Simulation summary

Calculations on the (010) surface of MnFe14Al in Cmmm with r2SCAN yield a surface energy per unit area of 2.35 J m-2.
With r²SCAN+U, we obtain for Sr2Mn(PO4)(P2O7) in P21/c a theoretical electronic band gap of 1.46 eV.
With r²SCAN+rVV10, we obtain for Na6GaAs3 in P21/c a volume of 22.8 Å³ per atom.
Calculations on Ag8Ir(BC4N4)7(CN)4 in P1 with HSE06 yield a theoretical electronic band gap of 4.61 eV.
Calculations on a (110) slab of Rb2HgF4 in I4/mmm with r2SCAN (remark: may be polar) yield a surface energy per unit area of 0.73 J m-2.
Calculations on MnPdTe4 in C2/m with r²SCAN+rVV10 yield an exfoliation energy (E_exf) of 29.5 meV/Å².
Calculations on Ba4Hf3S10 in I4/mmm with HSE06 yield a theoretical direct gap Eg^dir of 1.80 eV.
Calculations on Mg2Ga2S5 in P-3m1 with r²SCAN+rVV10 yield a shear modulus G of 27 GPa and a modulus of elasticity of 68 GPa.
Calculations on Ba3Cu11 in Immm with r²SCAN+rVV10 yield a net magnetic moment μ of 0.00 μB/atom.
Calculations on Ga2GeTe4 in I-4 with r²SCAN+rVV10 yield a net magnetic moment μ of 0.00 μB/atom.
With r²SCAN+rVV10, we obtain for In2MoO6 in P4_2/mnm a volume of 12.2 Å³ per atom.
Calculations on W3Mn3B4 in Amm2 with r2SCAN yield a B0 of 274 GPa.
With r2SCAN, we obtain for Cu2As2O7 in C2/m a net magnetic moment μ of 0.00 μB/atom.
Calculations on Sr15PbCo8Nb8O48 in F-43m with r²SCAN+U yield a net magnetic moment μ of 0.00 μB/atom.
Calculations on a (221) slab of Cu2ZnSiTeS3 in Cm with r²SCAN+rVV10 (remark: from the mean of two faces 0.3 eV apart) yield a semilocal ionization energy of 5.19 eV and a depth of the conduction band minimum below the vacuum level in semilocal DFT of 3.90 eV.
Calculations on Ga15AlAs12P4 in R3m with r²SCANh yield a heat of formation of -0.50 eV/atom.
With r2SCAN, we obtain for PrNiSb in P63/mmc (remark: 4f moments left out) a net magnetic moment μ of 0.00 μB/atom.
With r²SCAN+rVV10, we obtain for CoAl5 in I4/mcm a volume of 15.2 Å³ per atom.
Calculations on Pb3Ti2O7 in Cmc2_1 with r²SCAN+rVV10 yield a crystal density of 8.44 g/cm^3 and an atomisation energy per atom of 5.60 eV/atom.
With r²SCAN+rVV10, we obtain for a (101) slab of L10 PdZn a surface energy per unit area of 1.64 J m-2.
With r2SCAN, we obtain for Y16TiRh15 in Fm-3m (remark: the magnetic order is undecided) a largest atomic magnetic moment of 1.92 μB, a saturation magnetization of 0.06 T, a magnitude of the spin polarization at the Fermi level of 7 % and an energy gain of the FM state over the most stable alternative spin configuration of -1 meV per magnetic atom.
With BEEF-vdW, on RPBE's structures, we obtain for a (0001) slab of 1T-PtTe2 an E_ads(O) from BEEF-vdW of 2.07 eV, an OOH adsorption energy (BEEF-vdW) of 4.28 eV and a ΔE_O* − ΔE_OOH* (BEEF-vdW) of -2.21 eV.
Calculations on TeSeO4 in Ima2 with r²SCANh yield a net magnetic moment μ of 0.00 μB/atom.
With r2SCAN, we obtain for a (0001) slab of SrGeTeO6 in P312 a non-dissociative H2 adsorption energy with the r2SCAN functional of -0.16 eV.